Simulation summary

Mn4AsF5 in C2, no. 5 / r2SCAN+U / density: 4.52 g/cm³ / energy above competing phases: 45 meV/atom
Hf3Ge2O10 in P-1, no. 2 / DFT-PBE / density: 8.26 g/cm³ / energy above competing phases: 142 meV/atom / cohesive energy: 6.44 eV/atom
MnGa3As4 in I-42m / DFT-PBE / density: 4.96 g/cm³ / energy above competing phases: 135 meV/atom / cohesive energy: 3.15 eV/atom / states at Fermi level: 0.28 per eV per atom
D4 silver antimony ditelluride / DFT-r2SCAN / density: 7.10 g/cm³ / energy above competing phases: 15 meV/atom / cohesive energy: 2.59 eV/atom / states at Fermi level: 0.18 per eV per atom; vs expt.: AgSbTe2 (Fm-3m): density = 7.12 g/cm³ (X-ray density)
calcium thioaluminate (CaAl2S4) in I-4, no. 82 / r2SCAN+rVV10 / density: 2.34 g/cm³ / cohesive energy: 4.73 eV/atom
MoNd2O6 in I41/acd, no. 142 / r2SCAN+rVV10 / density: 6.29 g/cm³ / energy above competing phases: 5 meV/atom
TiOsSb in P4/nmm / r2SCAN+rVV10 / density: 10.99 g/cm³ / energy above competing phases: 209 meV/atom / cohesive energy: 5.76 eV/atom / states at Fermi level: 0.49 per eV per atom
NaCl-type scandium monosulphide / DFT-r2SCAN / density: 3.62 g/cm³ / cohesive energy: 5.60 eV/atom / states at Fermi level: 0.512 per eV per atom; vs expt.: density = 3.59 g/cm³ (pycnometry)
Si(NH3)H3I in R3m / r2SCAN+D4 / density: 1.60 g/cm³
Ta2Zr6C7 in Fm-3m, no. 225 / DFT-r2SCAN / density: 8.32 g/cm³ / energy above competing phases: 63 meV/atom / cohesive energy: 7.77 eV/atom / states at Fermi level: 0.35 per eV per atom
MnTaBr6 in P-31m / r2SCAN+U / density: 4.63 g/cm³
FeHPO4 in P21, no. 4 / r2SCAN+U / density: 3.40 g/cm³
vanadium(II) oxide (VO) in Pbcm, no. 57 / r2SCAN+U / density: 5.57 g/cm³ / energy above competing phases: 363 meV/atom; vs expt.: VO (Fm-3m): density = 5.6 g/cm³
tin(IV) oxide (SnO2) in I4/m, no. 87 / r2SCAN+rVV10 / density: 5.58 g/cm³ / energy above competing phases: 132 meV/atom / cohesive energy: 4.88 eV/atom; vs expt.: SnO2 (P42/mnm): cohesive energy = 4.76 eV per atom (heats of formation); SnO2 (rutile, P42/mnm): density = 6.85 g/cm³
Si3O7H2 in C2, no. 5 / DFT-r2SCAN / density: 2.29 g/cm³ / energy above competing phases: 22 meV/atom / cohesive energy: 5.72 eV/atom; vs expt.: Si3O7H2 (silhydrite): density = 2.14 g/cm³
Co4MnY in F-43m, no. 216 / DFT-r2SCAN / density: 7.53 g/cm³ / cohesive energy: 4.50 eV/atom / states at Fermi level: 1.11 per eV per atom